First-principles data

crystal & symmetry & case & method & surface energy γ [J m⁻²] \\
\hline
La2AgIn & Fm-3m & (111) surface & PBE & 0.76 \\